First-principles data

amorphous In-Ga-Zn oxide (In:Ga:Zn = 2:1:1), O atom (neighbours Ga at 1.91 Å (which has 5 O), In at 2.08 Å (4 O), In at 2.25 Å (6 O), In at 2.43 Å (5 O); 3.39 Å from the defect) at an O vacancy holding one H (charge +1; as H on metal; the missing O was bonded to 3 In and 1 Zn; nearest metals In at 1.9 Å, In at 2.2 Å, In at 2.3 Å, Ga at 3.5 Å and Zn at 3.5 Å) by r²SCAN ΔSCF (remark: not checked against measurements; a learned potential made the glass; includes a lasting rearrangement of the glass; without the cell's charged background, about 0.2 eV higher per unit of positive charge) => core-level O 1s binding-energy shift (relative to its element's mean in the defect-free film) 0.76 eV
Al2O3/Al0.25Ga0.75N(0001) interface, O atom (bonded to 3 Al at 1.74 to 1.93 Å; 3.1 Å from the defect's centre; 1.2 Å into the amorphous Al2O3 from the interface at the N face (000-1) of Al0.25Ga0.75N) at an O vacancy with added 2 F (charge 0; 1.2 Å into the amorphous Al2O3 from the interface at the N face (000-1) of Al0.25Ga0.75N) in a stack by PBEsol ΔSCF on HSE06 geometries (remark: atoms' shifts narrowly missed their lab check; one small model of the interface; the glass has partly ordered) => core-level O 1s binding-energy shift (relative to the mean line inside the amorphous Al2O3 without the defect) 0.18 eV, initial-state part of the O 1s shift (relative to the mean line inside the amorphous Al2O3 without the defect) 0.28 eV, final-state (screening) part of the O 1s shift (relative to the mean line inside the amorphous Al2O3 without the defect) -0.10 eV
a-InGaZnO4 (cooling rate 270 K/ps), O atom (neighbours Ga at 1.84 Å (which has 4 O), Ga at 1.95 Å (5 O), In at 2.13 Å (5 O)), defect-free, quenched sample 3 by r²SCAN ΔSCF (remark: not checked against measurements; a learned potential made the glass) => core-level O 1s binding-energy shift (relative to its element's mean in the defect-free film) 0.27 eV
Ge-I, oxygen in an interstitial position next to a nitrogen substitutional (O_i–N_Ge), at the measured lattice, charge -1, atom: O with 2 Ge at 1.77 to 1.81 Å, part of the defect by HSE06 ΔSCF on r²SCAN geometries (remark: such values missed their lab check; one k-point can split like atoms by about 0.3 eV) => core-level O 1s binding-energy shift (relative to interstitial O at charge 0) 0.01 eV
HfZrO4 in Pc, interstitial N, polar orthorhombic phase, Hf and Zr in alternate (001) planes, charge -1, on the O site with 2 Zr at 2.04 to 2.16 Å and 1 Hf at 2.13 Å, atom: O with 1 N at 1.48 Å, 3 Zr at 2.22 to 2.77 Å and 2 Hf at 2.36 to 2.87 Å, part of the defect by HSE06 ΔSCF on r²SCAN geometries (remark: such values missed their lab check) => core-level O 1s binding-energy shift (relative to the mean over O's sites in the perfect crystal) 0.97 eV
α-cristobalite SiO2(101) with 4.9 single silanols per nm², O atom (in a molecule with no bond to the surface; bonded to H and C; donating an H bond to O) of intact adsorbed acetic acid, coverage 0.61 per nm² by HSE06 ΔSCF on r²SCAN+rVV10 geometries (remark: not checked against measurements) => core-level O 1s binding-energy shift (relative to O bonded to H and C in gaseous AcOH) -0.45 eV
c-In2O3, phosphorus incorporated on the indium sublattice (P_In), charge +2, on the In site with 6 O at 2.13 to 2.23 Å, atom: O with 1 P at 1.56 Å, 1.6 Å from the defect by r²SCAN ΔSCF (remark: such values missed their lab check) => core-level O 1s binding-energy shift (relative to the perfect crystal) 1.87 eV, initial-state part of the O 1s shift (relative to the perfect crystal) 1.16 eV, final-state (screening) part of the O 1s shift (relative to the perfect crystal) 0.71 eV
wurtzite BeO in #186, hydrogen in an interstitial position next to fluorine incorporated on the oxygen sublattice (H_i–F_O), charge 0, atom: O with 4 Be at 1.63 to 1.67 Å, 2.7 Å from the defect by PBEsol ΔSCF on r²SCAN geometries (remark: such values missed their lab check) => core-level O 1s binding-energy shift (relative to the perfect crystal) 0.17 eV
TiN(001)/a-HfO2/TiN(001) (+5.2 O/nm²), O atom (bonded to 3 Hf at 2.03 to 2.16 Å; 2.2 Å from the defect's centre; 4.1 Å into the amorphous HfO2 from the electrode's outer plane) at an O vacancy (4.2 Å into the amorphous HfO2 from the electrode's outer plane) in a stack by LAK ΔSCF on r²SCAN geometries (remark: atoms' shifts narrowly missed their lab check; one small model of the interface; the stack has a lower, rebuilt form; includes a wider rearrangement of the stack) => core-level O 1s binding-energy shift (relative to the same atom without the defect) 1.01 eV
amorphous gallium zinc oxide with an atomic Ga:Zn ratio of 1:2, O atom (neighbours Ga at 1.84 Å (which has 4 O), Zn at 1.87 Å (4 O), Zn at 1.99 Å (4 O); 2.63 Å from the defect) at an O vacancy (charge +2; the missing O was bonded to 1 Ga and 2 Zn; nearest metals Zn at 2.1 Å, Ga at 2.5 Å, Zn at 2.5 Å, Ga at 2.6 Å and Ga at 3.7 Å) by LAK ΔSCF on r²SCAN geometries (remark: not checked against measurements; a learned potential made the glass; without the cell's charged background, about 0.2 eV higher per unit of positive charge) => core-level O 1s binding-energy shift (relative to its element's mean in the defect-free film) 0.28 eV
SiO2/Si(001) structure after nitridation, O atom (bonded to 2 Si at 1.63 to 1.64 Å with an angle of 142°; 3.2 Å from the defect's centre; 1.7 Å into the amorphous SiO2 from the interface) at a Si dangling bond (backed by three Si, a model of the Pb1 centre) (charge 0; spin moment 1 μB; 0.6 Å into the Si from the interface) in a stack by HSE06 ΔSCF (remark: atoms' shifts narrowly missed their lab check; one small model of the interface; the mean of any spin-split line) => core-level O 1s binding-energy shift (relative to the same atom without the defect) -0.03 eV
amorphous indium zinc oxide with an atomic In:Zn ratio of 1:1, O atom (of a hydroxyl; neighbours Zn at 2.17 Å (which has 5 O), In at 2.28 Å (6 O), In at 2.30 Å (6 O); H at 0.972 Å; 0.97 Å from the defect) at interstitial H (charge -1; as a hydroxyl; nearest metals In at 2.3 Å, In at 2.7 Å, Zn at 2.8 Å, In at 2.8 Å and Zn at 3.0 Å) by r²SCAN ΔSCF (remark: a learned potential made the glass; it may ionize in a larger cell; metals trap two of the electrons, and in HSE06 such forms are almost never as stable as charge +1; includes a lasting rearrangement of the glass; without the cell's charged background, about 0.2 eV higher per unit of positive charge) => core-level O 1s binding-energy shift (relative to its element's mean in the defect-free film) 1.24 eV
beta-Si3N4 in P63/m, Si on N's site next to interstitial O, charge -3, on the N site with 3 Si at 1.73 to 1.74 Å, atom: O with 3 Si at 1.77 to 1.85 Å and 1 N at 2.23 Å, part of the defect by HSE06 ΔSCF on r²SCAN geometries (remark: such values missed their lab check) => core-level O 1s binding-energy shift (relative to O on N's site at charge +1) -5.31 eV
amorphous indium gallium oxide with an atomic In:Ga ratio of 3:1, O atom (of a hydroxyl; neighbours Ga at 1.92 Å (which has 4 O), Ga at 2.22 Å (5 O), In at 2.47 Å (4 O); H at 0.969 Å; 0.97 Å from the defect) at interstitial H (charge -1; as a hydroxyl; nearest metals Ga at 2.4 Å, Ga at 2.5 Å, In at 2.7 Å, Ga at 2.8 Å and In at 3.0 Å) by r²SCAN ΔSCF (remark: a learned potential made the glass; it may ionize in a larger cell; metals trap two of the electrons, and in HSE06 such forms are almost never as stable as charge +1; includes a lasting rearrangement of the glass; without the cell's charged background, about 0.2 eV higher per unit of positive charge) => core-level O 1s binding-energy shift (relative to its element's mean in the defect-free film) 2.00 eV
amorphous In-Ga-Zn-O (In:Ga:Zn = 1:3:2), O atom (neighbours Ga at 1.88 Å (which has 5 O), Ga at 2.10 Å (5 O), In at 2.27 Å (6 O), In at 2.36 Å (4 O); 1.99 Å from the defect) at an O vacancy holding one H (charge -1; as H on metal; the missing O was bonded to 1 In, 1 Ga and 2 Zn; nearest metals Ga at 1.5 Å, Zn at 1.9 Å, Zn at 2.6 Å, In at 2.7 Å and Ga at 3.6 Å) by HSE06 ΔSCF on r²SCAN geometries (remark: not checked against measurements; a learned potential made the glass; it may ionize in a larger cell; metals trap two of the electrons, and in HSE06 such forms are almost never as stable as charge +1; without the cell's charged background, about 0.2 eV higher per unit of positive charge) => core-level O 1s binding-energy shift (relative to its element's mean in the defect-free film) -1.21 eV
pristine NiAl (110) facet, O atom (bonded to 2 Al and Ni of the surface) of reacted N2O (split into N2 (on Ni) and O (on Al and Ni)), coverage 1.08 per nm² by PBEsol ΔSCF on r²SCAN+rVV10 geometries (remark: not checked against measurements; other products may be lower) => core-level O 1s binding-energy shift (relative to O bonded to N in gaseous N2O, after adding the adsorbate-free surface's work function) -7.02 eV
Si2N2O in Cmc21, vacancy of N next to interstitial H, charge -2, atom: O with 2 Si at 1.59 to 1.78 Å, 2.4 Å from the defect by HSE06 ΔSCF on r²SCAN geometries (remark: such values missed their lab check) => core-level O 1s binding-energy shift (relative to the perfect crystal) -2.79 eV
beta-Ga2O3, yttrium incorporated on the gallium sublattice (Y_Ga), charge 0, on the Ga site with 6 O at 1.94 to 2.07 Å, atom: O with 2 Ga at 1.82 Å and 1 Y at 2.14 Å, 2.1 Å from the defect by r²SCAN ΔSCF (remark: such values missed their lab check) => core-level O 1s binding-energy shift (relative to the same site in the perfect crystal) -0.30 eV, core-level O 1s binding-energy shift (relative to the mean over O's sites in the perfect crystal) -0.18 eV, initial-state part of the O 1s shift (relative to the same site in the perfect crystal) -0.40 eV, final-state (screening) part of the O 1s shift (relative to the same site in the perfect crystal) 0.10 eV
monoclinic ZrO2 in P21/c, Bi on Zr's site, charge +1, atom: O with 1 Bi at 2.14 Å and 3 Zr at 2.21 to 2.31 Å, 2.1 Å from the defect by HSE06 ΔSCF on r²SCAN geometries (remark: such values missed their lab check) => core-level O 1s binding-energy shift (relative to the same site in the perfect crystal) 0.46 eV, core-level O 1s binding-energy shift (relative to the mean over O's sites in the perfect crystal) 0.71 eV
a-Al2O3 on a-In3GaZn2O8, O atom (bonded to 1 H at 1.01 Å, 1 Zn at 2.05 Å and 2 In at 2.19 to 2.34 Å; bonded to the added H; 4.0 Å into the amorphous In3GaZn2O8 from the interface) at an O vacancy with added 2 H (charge +4; 5.7 Å into the amorphous In3GaZn2O8 from the interface) in a stack by HSE06 ΔSCF (remark: atoms' shifts narrowly missed their lab check; one small model of the interface; includes a wider rearrangement of the stack; the passivant doesn't stay bonded at the defect; the defect has rebonded away from its first site) => core-level O 1s binding-energy shift (relative to the mean line inside the amorphous In3GaZn2O8 without the defect) 2.36 eV
amorphous In-Ga-Zn-O (In:Ga:Zn = 2:2:1), O atom (neighbours Ga at 1.91 Å (which has 4 O), Ga at 1.96 Å (5 O), Zn at 1.96 Å (5 O), Zn at 2.23 Å (3 O); 3.18 Å from the defect) at interstitial H (charge -1; as H on metal; nearest metals Zn at 1.6 Å, In at 2.0 Å, In at 3.3 Å, Ga at 3.4 Å and In at 3.6 Å) by HSE06 ΔSCF on r²SCAN geometries (remark: not checked against measurements; a learned potential made the glass; usually not the lowest form at this charge; includes a lasting rearrangement of the glass; without the cell's charged background, about 0.2 eV higher per unit of positive charge) => core-level O 1s binding-energy shift (relative to its element's mean in the defect-free film) 0.52 eV
bare h-La2O3(0001), surface O atom (bonded to 3 La; level with the surface's top heavy atom; one of 9 alike) by PBEsol ΔSCF on r²SCAN+rVV10 geometries (remark: its lab check passed, but had no case like this; the substrate's O line converged slowly; a little less sure, as it converged slowly) => core-level O 1s binding-energy shift (relative to the substrate's own line) -0.06 eV
hydroxylated α-Al2O3(0001), with 15.3 bridging OH per nm², O atom (in CH4AlO; bonded to H and Al; accepting an H bond from O) of the adsorbed product of the step O-AlMe2* + H2O → O-AlMe(OH)* + CH4 (earlier: AlMe3 monomer binds at O-H and loses Me as CH4), coverage 0.73 per nm² by PBEsol ΔSCF on r²SCAN+rVV10 geometries (remark: not checked against measurements; the product may have lower forms) => core-level O 1s binding-energy shift (relative to O bonded to 2 H in gaseous H2O) -4.60 eV
amorphous In-Ga-Zn-O (In:Ga:Zn = 1:2:1), O atom (neighbours Ga at 1.85 Å (which has 4 O), Ga at 1.99 Å (5 O), In at 2.24 Å (6 O), In at 2.47 Å (6 O); 2.54 Å from the defect) at an O vacancy (charge +2; the missing O was bonded to 1 In and 2 Ga; nearest metals Ga at 2.1 Å, In at 2.4 Å, Ga at 2.5 Å, Ga at 3.2 Å and Ga at 3.4 Å) by HSE06 ΔSCF on r²SCAN geometries (remark: not checked against measurements; a learned potential made the glass; without the cell's charged background, about 0.2 eV higher per unit of positive charge) => core-level O 1s binding-energy shift (relative to its element's mean in the defect-free film) 0.63 eV
amorphous In-Ga-Zn-O (In:Ga:Zn = 2:3:1), O atom (of a hydroxyl; neighbours Ga at 2.01 Å (which has 5 O), Zn at 2.05 Å (5 O), Ga at 2.14 Å (5 O); H at 1.000 Å; 1.0 Å from the defect) at interstitial H (charge -1; as a hydroxyl; nearest metals Zn at 2.5 Å, Ga at 2.5 Å, Ga at 2.6 Å, Ga at 2.8 Å and Ga at 3.2 Å) by r²SCAN ΔSCF (remark: a learned potential made the glass; metals trap two of the electrons, and in HSE06 such forms are almost never as stable as charge +1; without the cell's charged background, about 0.2 eV higher per unit of positive charge) => core-level O 1s binding-energy shift (relative to its element's mean in the defect-free film) 1.25 eV
amorphous indium zinc oxide with an atomic In:Zn ratio of 5:1, O atom (neighbours Zn at 2.01 Å (which has 4 O), In at 2.09 Å (6 O), In at 2.13 Å (6 O), In at 2.35 Å (6 O)), defect-free, quenched sample 1 by HSE06 ΔSCF on r²SCAN geometries (remark: not checked against measurements; a learned potential made the glass) => core-level O 1s binding-energy shift (relative to its element's mean in the defect-free film) 0.08 eV
Al2O3 on cation-terminated In0.5Ga0.5As(001), O atom (bonded to 2 Al at 1.73 to 1.83 Å with an angle of 131°; 4.6 Å from the defect's centre; 2.7 Å into the amorphous Al2O3 from the interface) at an As vacancy (charge +3; 1.9 Å into the In0.5Ga0.5As from the interface) in a stack by r²SCAN ΔSCF on HSE06 geometries (remark: atoms' shifts narrowly missed their lab check; one small model of the interface; the alloy is an ordered stand-in; includes a wider rearrangement of the stack; a bond of the stack has broken; not converged with the cell's size) => core-level O 1s binding-energy shift (relative to the same atom without the defect) 0.63 eV
a-Hf0.5Zr0.5O2 on a-SiO2, O atom (bonded to 1 Si at 1.61 Å and 1 Zr at 1.95 Å with an angle of 159°; 0.1 Å into the amorphous Hf0.5Zr0.5O2 from the interface) in a stack by r²SCAN ΔSCF on HSE06 geometries (remark: atoms' shifts narrowly missed their lab check; one small model of the interface) => core-level O 1s binding-energy shift (relative to the mean line inside the amorphous Hf0.5Zr0.5O2) 0.14 eV
unpassivated silicon (100) in the p(2×2) tilted-dimer structure, O atom (bonded to C, and to Si of the surface) of intact adsorbed acetone, coverage 0.85 per nm² by r²SCAN ΔSCF on r²SCAN+rVV10 geometries (remark: not checked against measurements) => core-level O 1s binding-energy shift (relative to O bonded to C in gaseous acetone) -1.85 eV, initial-state part of the O 1s shift (relative to O bonded to C in gaseous acetone) 0.88 eV, final-state (screening) part of the O 1s shift (relative to O bonded to C in gaseous acetone) -2.73 eV
amorphous SiO2 sandwiched between W(110) electrodes with 1.8 additional O atoms/nm², O atom (bonded to 1 Si at 1.67 Å and 1 W at 1.91 Å with an angle of 103°; 2.1 Å into the amorphous SiO2 from the electrode's outer plane) in a stack by r²SCAN ΔSCF (remark: atoms' shifts narrowly missed their lab check; one small model of the interface; the stack has a lower, rebuilt form; the shift's zero is unsure by a few tenths of an eV) => core-level O 1s binding-energy shift (relative to the mean line 3 to 5.5 Å from the metal in the amorphous SiO2) -2.55 eV
Ir(111), with a quarter layer of O in fcc hollows (2×2), O atom (bonded to C; O-C 1.17 Å) of intact adsorbed CoCp(CO)2, coverage 0.98 per nm² by PBEsol ΔSCF on r²SCAN+rVV10 geometries (remark: not checked against measurements; partly dissociated, with a bond stretched by over 18%; at best metastable, as a reacted form is lower; a bond of the surface opens) => core-level O 1s binding-energy shift (relative to O bonded to C in gaseous CoCp(CO)2, after adding the adsorbate-free surface's work function) -2.22 eV
bare W(110) surface, O atom (bonded to C, and to 2 W of the surface; one of 2 alike) of intact adsorbed Mo(CO)6, coverage 0.88 per nm² by PBEsol ΔSCF on r²SCAN+rVV10 geometries (remark: not checked against measurements; at best metastable, as a reacted form is lower) => core-level O 1s binding-energy shift (relative to O bonded to C in gaseous hexacarbonylmolybdenum, after adding the adsorbate-free surface's work function) -3.29 eV